Formula, Space group, Case, Method, Work function φ [eV]
CoCuSn2, P-3m1, "(11-20) surface, 4.0 Å film", GGA-PBEsol, 4.48